interstitial hydrogen in low-density amorphous InGaZnO4 (4.75 g/cm³), independent structural model 4 with 168 atoms / DD-PBE0 (remark: a learned potential made the glass; the activation energy is too high, to judge by measurements) / long-range migration barrier from the lowest-energy site, charge state +1: 1.28 eV
interstitial H in amorphous In-Mg-O with an In/Mg atomic ratio of 5/1, independent structural model 6 with 145 atoms / r2SCAN (remark: a learned potential made the glass; the activation energy is too high, to judge by measurements on In-Ga-Zn oxides) / long-range migration barrier from the lowest-energy site, charge state +1: 1.58 eV